First-principles data

compound, space group, case, theory, remark, result, expt.
TaTiSi3C5, Cm, -, SevenNet-l3i5 (machine-learned potential), -, E_form -0.13 eV per atom, -
AgCu7, R-3m, -, EAM (force field), -, isotropic shear modulus μ (Hill approximation) 27.45 GPa; aggregate Young's modulus Y (VRH) 76.51 GPa; stiffness matrix element C11 156.1 GPa; stiffness matrix element C12 93.97 GPa; stiffness matrix element C13 89.20 GPa; stiffness matrix element C33 236.1 GPa, -
C4O2Se4, P21/c, at 1.5 GPa, HSE06+D3, -, theoretical direct band gap 3.482 eV, -
AuAlSe2, R-3m, -, rev-vdW-DF2, without LO-TO splitting, highest optical phonon frequency at Γ 367 1/cm, -
TlSnSbBr6, P312, -, HSE, -, average volume per atom 39.4 Å³ per atom, -
Co2NiAl, Fm-3m, +0.8% uniaxial strain along [111], MEAM (force field), -, average volume per atom 11.3 Å³ per atom, -
σ-Ta2Al, P42/mnm, -1.2% biaxial strain in the (001) plane, r²SCAN, -, unit cell dimension a 9.786 Å; c-axis length 5.238 Å; mass density 12.87 g/cc; average nearest-neighbor distance 2.641 Å; distance from tantalum to the closest atom in its first coordination shell 2.604 Å; longest Ta–X distance (X = first-shell neighbor) 3.274 Å, "unstrained Ta2Al (Nb2Al type, P42/mnm): a = 9.828, c = 5.232 Å; unstrained Ta2Al (P42/mnm): density 12.774 g/cm³ (X-ray)"
ScMn3Au12, P4/mmm, -, GGA-PBEsol, not the ground state, magnetization M 0.83 μB/atom, -
ScCl3, P21/c, at 8 GPa, GLLB-SC, -, theoretical E_g 4.69 eV, -
UNi2P2, I4/mmm, -, r²SCAN, -, electronic DOS in a window of about ±0.2 eV centered on the Fermi energy 0.774 states/eV per atom; spin polarization near the Fermi level 39.82 %; maximum atom-resolved spin moment 2.088 Bohr magnetons, -
MgNi2Ga, P42/mmc, -, HSE, -, electronic DOS in a window of about ±0.4 eV centered on the Fermi energy 0.386 states/eV per atom, -
Hf3IrCu2Al3, P-62m, at 12 GPa, r²SCAN, -, theoretical E_g 0.00 eV, -
PdAu5Ni4, Cmmm, -, GGA-PBEsol, -, magnetization M 0.21 μB/atom, -
Ca2ScO3F, P4/nmm, -, GW (G₀W₀@r²SCAN), -, theoretical direct band gap 5.573 eV, -
RuO4, C2/c, -1% biaxial strain in the (001) plane, r²SCAN+D3(BJ), -, average volume per atom 14.3 Å³ per atom, -
Mg3MnO4, Cmmm, on the lattice of Mg3CuO4, AM05, -, maximum atom-resolved spin moment 4.371 Bohr magnetons, -